PbB2O3F2 [P3] | DFT-r2SCAN | volume per atom: 11 Å^3/atom
Ag$_{2}$KAs [#129], gap: own, wavelength: 589, thickness: 500 | r2SCAN with independent particles and r2SCAN's gap | polarization-dependent absorption edge shift: 1.08 eV | linear absorption coefficient at a wavelength of 589 nm: 18.13 per μm | photovoltaic efficiency limit for an absorber thickness of 500 nm: 30.6 % | IPA optical dielectric constant: 9.04
B20 AlPt | DFT-r2SCAN | net magnetization: 0.0 μB/atom
BiBO$_{3}$ [#167] | DFT-r2SCAN | D$_{calc}$: 6.82 g/cm³ | energy above the convex hull of competing phases: 17 meV/atom | cohesive energy per atom: 5.37 eV/atom
CsBF4 [F-43m] | DFT (LDA) | static dielectric constant κ: 4
TiPtCa$_{2}$O$_{6}$ [#14] | DFT-r2SCAN | theoretical bandgap energy: 1.2 eV
CdBaS$_{2}$ [#36] | vdW-DF-cx | D$_{calc}$: 4.93 g/cm³
LaSrBr$_{5}$ [#11] | r2SCAN, of the electrons alone | n$_{max}$ − n$_{min}$: 0.080 | refractive index (RI): 1.858
BiCdO2I [Cmc21] | r2SCAN+rVV10 | volume per atom: 22 Å^3/atom
Ni$_{4}$SrSi [#187] | DFT-r2SCAN | net magnetization: 0.0 μB/atom
BaAcTe2 [P4/mmm] | r2SCAN+rVV10 | D$_{calc}$: 6.53 g/cm³ | energy above the convex hull of competing phases: 21 meV/atom | cohesive energy per atom: 4.69 eV/atom | DOS at the Fermi level: 0.36 per eV per atom
KCd2 [P63/mmc] | DFT-r2SCAN | formation energy: -0.1 eV/atom
NbMoO$_{6}$H [#4] | DFT-r2SCAN | D$_{calc}$: 4.28 g/cm³ | energy above the convex hull of competing phases: 17 meV/atom | cohesive energy per atom: 5.70 eV/atom
Th$_{2}$CeO$_{6}$ [#139] | the Bethe-Salpeter equation (on r2SCAN's bands) | lowest singlet exciton binding energy from the Bethe–Salpeter equation: 0.643 eV | energy of the first bright exciton relative to the lowest singlet exciton: 90 meV | total oscillator strength f$_{tot}$ of the first bright exciton: 0.47 per nm³ | energy of the lowest singlet exciton relative to the lowest triplet: 16.6 meV
2H-NbLiSe$_{2}$ [#194] | HSE06 with spin-orbit coupling | theoretical bandgap energy: 1.0 eV
HfK$_{2}$Te$_{3}$ [#193] | r2SCAN+rVV10 | formation energy: -1.2 eV/atom
GeF$_{2}$ [#20], non-spin-polarized | DFT-r2SCAN | formation energy: -2.2 eV/atom; vs measured: GeF2 (P212121): formation enthalpy -157.3 kcal/mol (single crystal, 298 K, fluorine bomb calorimetry)
Tl$_{2}$CdY [#225] | DFT-r2SCAN | formation energy: -0.2 eV/atom
BaLi$_{2}$SiSe$_{4}$ [#121] | DFT-HSE06 | theoretical bandgap energy: 2.8 eV; vs measured: band gap 2.47 eV (tetragonal)
BaCaTl [I4mm], wavelength: 532, thickness: 10 | DFT-PBEsol | minimum principal-axis plasma energy ħω_p,min: 2.72 eV | reflectivity at 532 nm: 53 % | plasmonic figure of merit −ε′/ε″ at 532 nm: 0.43 | CIE 1976 lightness (L*): 80 | CIELAB red–green component: 5 | b* value: 2
SrRuH8 [Pmmn] | r2SCAN+rVV10 | formation energy: -0.3 eV/atom
GaInPdTe$_{4}$ [#82] | DFT-HSE06 | theoretical bandgap energy: 1.5 eV
SbPSe$_{3}$ [#160] | r2SCAN+rVV10 | volume per atom: 24 Å^3/atom
Zn$_{2}$MgO$_{3}$ [#164] | DFT-HSE06 | volume per atom: 10 Å^3/atom